First-principles data

When orthorhombic Pb4Te2SSe [Pmmm, No. 47] is calculated with WC (remark: doubtful: it includes the strain energy of another functional's geometry), the mixing enthalpy with respect to Pmmm Pb4S3Se and Pmmm Pb4Te3Se is 48.37 meV atom⁻¹.